Computed values

At the r2SCAN level, Cd on In's site in bixbyite In2O3 (Ia-3) (C2-symmetric In site, charge -1) shows a separation between the cadmium atom and each of its 2 nearest oxygen atoms of 2.23 Å, a radial force constant k_r between Cd and each of its 2 nearest O neighbours of 4.8 eV/Å², a cadmium–oxygen separation for the 3rd to 4th closest neighbouring oxygen atoms of 2.33 Å, a spring constant for stretching between cadmium and the 3rd to 4th closest oxygen atoms of 2.3 eV/Å², a distance from Cd to each of its 5th through 6th closest O neighbors of 2.35 Å and a radial spring constant between cadmium and the 5th to 6th closest oxygen atoms of 2.3 eV/Å².